[transition-state theory on optB88-vdW//r2SCAN+rVV10] amorphous Al2O3 surface bearing 7.2 OH groups per nm², reaction [C6H5N]H* + InCp → [C6H5N]In* + CpH (InCp = (cyclopentadienyl)indium) at a full inhibitor layer of aniline (bound by aniline + OH* → C6H6N* + H2O; 4.5 per nm²), 1.11 nm² cell, gas at 10 Pa (remark: not checked against measurements; from a constrained structure, not a true saddle; one patch of a glass that a learned potential made; the final products' energy is unknown; the slab has a lower form; with estimated vibrations): base-10 logarithm of the per-site net rate in s⁻¹ at 150 °C, assuming no competing reactions = -40.2, base-10 logarithm of the per-site net rate in s⁻¹ at 250 °C, assuming no competing reactions = -32.5, base-10 logarithm of the per-site net rate in s⁻¹ at 350 °C, assuming no competing reactions = -27.2
[transition-state theory on r2SCAN+rVV10] pristine Mo(110), reaction MoCl5 → MoCl4* + Cl* at a full inhibitor layer of phenylphosphonic acid (bound by PhPO3H2 → PC6H6O3* + ½ H2; 2.0 per nm²), 1.54 nm² cell, gas at 10 Pa (remark: not checked against measurements; each molecule is taken to wait as the bound ion; from a constrained structure, not a true saddle; other bonds change too; the adsorbed precursor is ionized, so this holds only at about one per cell; the inhibitors move aside, over an unknown barrier; with estimated vibrations): base-10 logarithm of the per-site net rate in s⁻¹ at 250 °C, assuming no competing reactions = -0.8, base-10 logarithm of the per-site net rate in s⁻¹ at 400 °C, assuming no competing reactions = 2.1, base-10 logarithm of the per-site net rate in s⁻¹ at 550 °C, assuming no competing reactions = 3.3
[transition-state theory on rev-vdW-DF2//r2SCAN+rVV10] pristine Cu(111), reaction Ru(chd)(CO)3 → Ru(chd)(CO)2* + CO* (Ru(chd)(CO)3 = tricarbonyl(1,3-cyclohexadiene)ruthenium) at a full inhibitor layer of acetylacetone (enol) (bound by Hacac → C5H7O2* + ½ H2; 2.7 per nm²), less one molecule per cell,, 1.48 nm² cell, gas at 10 Pa (remark: not checked against measurements; the inhibitors move aside, over an unknown barrier; the product can fall back, so it assumes a further step that takes 1 s; with estimated vibrations): base-10 logarithm of the per-site net rate in s⁻¹ at 150 °C, assuming no competing reactions = -2.3, base-10 logarithm of the per-site net rate in s⁻¹ at 250 °C, assuming no competing reactions = -4.6, base-10 logarithm of the per-site net rate in s⁻¹ at 350 °C, assuming no competing reactions = -6.1
[transition-state theory on rev-vdW-DF2//r2SCAN+rVV10] clean TiN (100) facet, reaction SiC3H9* + Cl* → SiC2H6Cl* + CH3* at a full inhibitor layer of chlorotrimethylsilane (bound by SiMe3Cl → SiC3H9* + Cl*; 2.2 per nm²), 1.78 nm² cell (remark: r2SCAN+rVV10 missed its lab check on layers' densities and losses; faster ways of decomposing weren't searched; the product can fall back, so it assumes a further step that takes 1 s; the products may lie far above their lowest places; with estimated vibrations): base-10 logarithm of the per-site net rate in s⁻¹ at 150 °C, assuming no competing reactions = -5.5, base-10 logarithm of the per-site net rate in s⁻¹ at 250 °C, assuming no competing reactions = -4.4, base-10 logarithm of the per-site net rate in s⁻¹ at 350 °C, assuming no competing reactions = -3.7, base-10 logarithm of the per-site net rate in s⁻¹ at 450 °C, assuming no competing reactions = -3.2
[transition-state theory on ωB97M-V//r2SCAN+rVV10] dehydrated a-SiO2 (1.4 free OH nm⁻², strained and exposed Si), reaction [C2H6N]* + Ru(tmm)(CO)3 → [C2H6N]Ru(tmm)(CO)2* + CO (Ru(tmm)(CO)3 = tricarbonyl(trimethylenemethane)ruthenium) at a full inhibitor layer of (dimethylamino)trimethylsilane (bound by SiMe3(NMe2) → SiC3H9* + C2H6N*; 0.7 per nm²), 1.45 nm² cell, gas at 10 Pa (remark: not checked against measurements; an unconfirmed saddle; one patch of a glass that a learned potential made; the slab has a lower form; with estimated vibrations): base-10 logarithm of the per-site net rate in s⁻¹ at 150 °C, assuming no competing reactions = -18.0, base-10 logarithm of the per-site net rate in s⁻¹ at 250 °C, assuming no competing reactions = -14.7, base-10 logarithm of the per-site net rate in s⁻¹ at 350 °C, assuming no competing reactions = -12.5
[transition-state theory on r2SCAN+rVV10] amorphous HfO2 surface bearing 6.7 OH groups per nm², reaction [C4H9S]* + ZrCp(NMe2)3 → NMe2* + [C4H9S]Zr(C5H5)(NMe2)2 (ZrCp(NMe2)3 = (cyclopentadienyl)tris(dimethylamido)zirconium) at a full inhibitor layer of butanethiol (bound by BuSH + OH* → C4H9S* + H2O; 3.3 per nm²), less one molecule per cell,, 1.19 nm² cell, gas at 10 Pa (remark: not checked against measurements; in the adsorbed product the ligand only bridges to the surface; no saddle was found; one patch of a glass that a learned potential made; the products lie above the transition state; with estimated vibrations): base-10 logarithm of the per-site net rate in s⁻¹ at 150 °C, assuming no competing reactions = -10.7, base-10 logarithm of the per-site net rate in s⁻¹ at 250 °C, assuming no competing reactions = -8.1, base-10 logarithm of the per-site net rate in s⁻¹ at 350 °C, assuming no competing reactions = -6.3
[transition-state theory on rev-vdW-DF2//r2SCAN+rVV10] native oxide of Co metal (wurtzite CoO(0001) model, 5.7 bridging OH groups per nm²), reaction O-[C3H9Si]* + Ru(EtCp)2 → O-Ru(EtCp)* + [C3H9Si]EtCp (Ru(EtCp)2 = bis(ethylcyclopentadienyl)ruthenium) at a full inhibitor layer of (dimethylamino)trimethylsilane (bound by SiMe3(NMe2) + H* → SiC3H9* + C2H7N; 2.8 per nm²), 1.40 nm² cell, gas at 10 Pa (remark: not checked against measurements; from a constrained structure, not a true saddle; the final products' energy is unknown; this method nearly closes the oxide's gap; with estimated vibrations): base-10 logarithm of the per-site net rate in s⁻¹ at 150 °C, assuming no competing reactions = -69.0, base-10 logarithm of the per-site net rate in s⁻¹ at 250 °C, assuming no competing reactions = -56.0, base-10 logarithm of the per-site net rate in s⁻¹ at 350 °C, assuming no competing reactions = -47.2
[transition-state theory on rev-vdW-DF2//r2SCAN+rVV10] pristine C54-TiSi2(001), reaction [C4H9S]* + Hf(NMe2)4 → NMe2* + [C4H9S]Hf(NMe2)3 (Hf(NMe2)4 = tetrakis(dimethylamido)hafnium) at a full inhibitor layer of butanethiol (bound by BuSH → C4H9S* + H*; 5.1 per nm²), less one molecule per cell,, 1.57 nm² cell, gas at 10 Pa (remark: not checked against measurements; from a constrained structure, not a true saddle; the slab has a lower form; the true top may be higher; with estimated vibrations): base-10 logarithm of the per-site net rate in s⁻¹ at 150 °C, assuming no competing reactions = -28.1, base-10 logarithm of the per-site net rate in s⁻¹ at 250 °C, assuming no competing reactions = -24.1, base-10 logarithm of the per-site net rate in s⁻¹ at 350 °C, assuming no competing reactions = -21.4
[transition-state theory on r2SCAN+rVV10] bare Ru(0001), reaction Co(CO)3(NO) → Co(CO)2(NO)* + CO*, 1.01 nm² cell, gas at 10 Pa (remark: this method missed its lab check on sticking probabilities; the product can fall back, so it assumes a further step that takes 1 s; the saddle may be that of another motion): base-10 logarithm of the per-site net rate in s⁻¹ at 150 °C, assuming no competing reactions = 1.6, base-10 logarithm of the per-site net rate in s⁻¹ at 250 °C, assuming no competing reactions = 1.5, base-10 logarithm of the per-site net rate in s⁻¹ at 350 °C, assuming no competing reactions = 1.5, base-10 logarithm of the per-site net rate in s⁻¹ at 450 °C, assuming no competing reactions = 1.5
[transition-state theory on rev-vdW-DF2//r2SCAN+rVV10] OH-terminated a-WO3 (4.1 OH/nm²) as a model for tungsten native oxide, reaction O-H* + Mo(PhEt)2 → O-Mo(PhEt)(PhEt·H)* (Mo(PhEt)2 = bis(ethylbenzene)molybdenum), 1.46 nm² cell, gas at 10 Pa (remark: this method missed its lab check on sticking probabilities; a lower path may exist; a spin crossing wasn't calculated; an electron probably moves on adsorption; one patch of a glass that a learned potential made; the adsorbed molecule is an ion; the path runs on past a lower product; the path was followed in a higher electronic state; the product can fall back, so it assumes a further step that takes 1 s; with estimated vibrations): base-10 logarithm of the per-site net rate in s⁻¹ at 150 °C, assuming no competing reactions = -8.9, base-10 logarithm of the per-site net rate in s⁻¹ at 250 °C, assuming no competing reactions = -9.1, base-10 logarithm of the per-site net rate in s⁻¹ at 350 °C, assuming no competing reactions = -10.2, base-10 logarithm of the per-site net rate in s⁻¹ at 450 °C, assuming no competing reactions = -11.1
[transition-state theory on r2SCAN+rVV10] pristine W(110), reaction [C6H5O3P]H* + Hf(NMe2)4 → [C6H5O3P]Hf(NMe2)3* + HNMe2 (Hf(NMe2)4 = tetrakis(dimethylamido)hafnium) at a full inhibitor layer of phenylphosphonic acid (bound by PhPO3H2 → PC6H6O3* + ½ H2; 2.0 per nm²), 1.48 nm² cell, gas at 10 Pa (remark: not checked against measurements; an upper limit; other bonds change too; with estimated vibrations): base-10 logarithm of the per-site net rate in s⁻¹ at 150 °C, assuming no competing reactions = 4.1, base-10 logarithm of the per-site net rate in s⁻¹ at 250 °C, assuming no competing reactions = 4.1, base-10 logarithm of the per-site net rate in s⁻¹ at 350 °C, assuming no competing reactions = 4.0
[transition-state theory on rev-vdW-DF2//r2SCAN+rVV10] Si(100)-(2×1), with one OH and one H on each dimer, and every OH on the same side of the row, reaction O-H* + Hf(MeCp)2Me(OMe) → O-Hf(MeCp)2Me* + MeOH (Hf(MeCp)2Me(OMe) = methoxo(methyl)bis(methylcyclopentadienyl)hafnium), 1.18 nm² cell, gas at 10 Pa (remark: this method missed its lab check on sticking probabilities): base-10 logarithm of the per-site net rate in s⁻¹ at 150 °C, assuming no competing reactions = 0.9, base-10 logarithm of the per-site net rate in s⁻¹ at 250 °C, assuming no competing reactions = -0.2, base-10 logarithm of the per-site net rate in s⁻¹ at 350 °C, assuming no competing reactions = -0.9, base-10 logarithm of the per-site net rate in s⁻¹ at 450 °C, assuming no competing reactions = -1.4
[transition-state theory on r2SCAN+rVV10] pristine Co(0001), reaction [C2H5O]* + MoCl5 → Cl* + [C2H5O]MoCl4* at a full inhibitor layer of ethanol (bound by EtOH → C2H5O* + ½ H2; 5.4 per nm²), less one molecule per cell,, 1.47 nm² cell, gas at 10 Pa (remark: not checked against measurements; from a constrained structure, not a true saddle; the product can fall back, so it assumes a further step that takes 1 s; the reference layer relaxed to a lower form; with estimated vibrations): base-10 logarithm of the per-site net rate in s⁻¹ at 250 °C, assuming no competing reactions = 0.6, base-10 logarithm of the per-site net rate in s⁻¹ at 400 °C, assuming no competing reactions = 1.8, base-10 logarithm of the per-site net rate in s⁻¹ at 550 °C, assuming no competing reactions = 1.5
[transition-state theory on rev-vdW-DF2//r2SCAN+rVV10] β-Si3N4(0001) with 6.0 OH and 6.0 NH per nm², carrying the product of O-H* + Ru(EtCp)(dmpd) → O-Ru(EtCp)* + Hdmpd, reaction Ru(EtCp)* + H2 → RuH* + EtCpH, 1.50 nm² cell, gas at 10 Pa (remark: not checked against measurements; a lower path may exist; a structure isn't fully relaxed; includes a rearrangement of the surface; the product can fall back, so it assumes a further step that takes 1 s; the reference surface relaxed to a lower form; the slab has a lower form; with estimated vibrations): base-10 logarithm of the per-site net rate in s⁻¹ at 150 °C, assuming no competing reactions = -14.2, base-10 logarithm of the per-site net rate in s⁻¹ at 250 °C, assuming no competing reactions = -13.7, base-10 logarithm of the per-site net rate in s⁻¹ at 350 °C, assuming no competing reactions = -13.4, base-10 logarithm of the per-site net rate in s⁻¹ at 450 °C, assuming no competing reactions = -13.2